pristine (001) facet of m-HfO2, F atom (bonded to 2 Hf of the surface; one of 3 alike) of reacted NF3 (split into N (on O) and 3 × F (on Hf)), adsorption density 0.95 nm⁻² / HSE06 ΔSCF on r2SCAN+rVV10 geometries (remark: its lab check passed, but had no case like this; the surface is metastable, as it has a lower form; other products may be lower) / F 1s core ionization energy (relative to the vacuum level of the surface with no adsorbate, calibrated using one experimental peak) 690.50 eV